{"compound": "(100)-oriented AlB2N2P surface", "space_group": "Imm2, No. 44", "system": "6.7-Å-thick slab", "method": "r2SCAN meta-GGA", "conduction band minimum below the vacuum level [eV]": 4.05}
{"compound": "Sn2SSe3", "space_group": "Cm", "system": "sheet, 2 layers", "method": "DFT-LDA", "remark": "doubtful", "conduction band minimum below the vacuum level [eV]": 5.50}
{"compound": "(100)-oriented orthorhombic copper germanium selenide surface", "space_group": "Imm2, No. 44", "system": "10.1-Å-thick slab", "method": "DFT (PBE)", "conduction band minimum below the vacuum level [eV]": 4.96}
{"compound": "BN (boron nitride)", "space_group": "P-6m2, No. 187", "system": "two-dimensional crystal, layer count 2", "method": "DFT-LDA", "remark": "doubtful", "conduction band minimum below the vacuum level [eV]": 1.86, "lab value": "BN (cubic, F-43m): electron affinity = -0.3 eV"}
{"compound": "WSTe", "space_group": "P-3m1, No. 164", "system": "two-dimensional crystal, 1L", "method": "r2SCAN meta-GGA", "remark": "doubtful", "conduction band minimum below the vacuum level [eV]": 4.50}
{"compound": "(001)-oriented Ag4WO4 surface", "space_group": "I4/mmm, No. 139", "system": "7.3-Å-thick slab", "method": "r2SCAN meta-GGA", "conduction band minimum below the vacuum level [eV]": 4.89}
{"compound": "(010)-oriented Hg2ZnTe3 surface", "space_group": "Imm2, No. 44", "system": "20.6-Å-thick slab", "method": "HSEsol", "conduction band minimum below the vacuum level [eV]": 4.49}
{"compound": "PbI2 (lead diiodide)", "space_group": "P4_2/mnm, No. 136", "system": "(001) slab, 7.1-Å-thick slab", "method": "DFT-LDA", "conduction band minimum below the vacuum level [eV]": 4.34}
{"compound": "(10-10)-oriented wurtzite magnesium telluride surface", "system": "12.0-Å-thick slab", "method": "DFT (PBEsol)", "conduction band minimum below the vacuum level [eV]": 3.63}
{"compound": "(11-20)-oriented Sc2CS surface", "space_group": "P3m1, No. 156", "system": "5.6-Å-thick slab", "method": "DFT (PBE)", "conduction band minimum below the vacuum level [eV]": 2.47}
{"compound": "(11-20)-oriented Zn2SeTe surface", "space_group": "P3m1, No. 156", "system": "6.2-Å-thick slab", "method": "DFT-LDA", "conduction band minimum below the vacuum level [eV]": 3.76}
{"compound": "Al5P3As2", "space_group": "R3m", "system": "(11-20) surface, 7.9 Å film", "method": "DFT (PBE)", "conduction band minimum below the vacuum level [eV]": 4.30}
{"compound": "(110)-oriented Ga2SeS surface", "space_group": "Pmn2_1, No. 31", "system": "10.4-Å-thick slab", "method": "r2SCAN meta-GGA", "conduction band minimum below the vacuum level [eV]": 4.06}
{"compound": "Hf2TiSnS8", "space_group": "Pm, No. 6", "system": "two-dimensional crystal, 1L", "method": "HSE03", "conduction band minimum below the vacuum level [eV]": 5.53}
{"compound": "Sc3InN4", "space_group": "R-3m", "system": "(11-20) surface, 8.0 Å film", "method": "r2SCAN meta-GGA", "conduction band minimum below the vacuum level [eV]": 3.08}
{"compound": "Li2ClF", "space_group": "P4/mmm", "system": "(110) surface, 21.2 Å film", "method": "AM05", "conduction band minimum below the vacuum level [eV]": 0.80}
{"compound": "InSb (indium monoantimonide)", "system": "(110) surface slab, thickness ~14 Å, P replacing the outermost Sb atoms", "method": "PBEsol+D3(BJ)", "conduction band minimum below the vacuum level [eV]": 4.22}
{"compound": "(11-20)-oriented CuPt-type InGaAs2 surface", "system": "8.4-Å-thick slab", "method": "PBEsol+D3", "conduction band minimum below the vacuum level [eV]": 4.08}
{"compound": "HfO2", "space_group": "P42/nmc", "system": "(100) surface, 7.1 Å film", "method": "DFT (PBEsol)", "conduction band minimum below the vacuum level [eV]": 2.11, "lab value": "HfO2 (phase not stated): electron affinity = 2.7 eV"}
{"compound": "TiVO4", "space_group": "Pmn21", "system": "(100) surface, 7.3 Å film", "method": "r2SCAN meta-GGA", "conduction band minimum below the vacuum level [eV]": 4.34}
{"compound": "Cd2SSe", "space_group": "Pmn21", "system": "(100) surface, 6.3 Å film", "method": "DFT-LDA", "conduction band minimum below the vacuum level [eV]": 4.32}
{"compound": "(11-20)-oriented Ga2AlAsSb2 surface", "space_group": "P3m1, No. 156", "system": "6.4-Å-thick slab", "method": "HSE06 hybrid DFT", "conduction band minimum below the vacuum level [eV]": 4.54}
{"compound": "(001)-oriented B1 rubidium fluoride surface", "system": "14.4-Å-thick slab", "method": "SCAN", "conduction band minimum below the vacuum level [eV]": 0.36}
{"compound": "antifluorite Mg2Ge", "space_group": "Fm-3m", "system": "(111) surface, 7.3 Å film", "method": "WC", "conduction band minimum below the vacuum level [eV]": 2.72}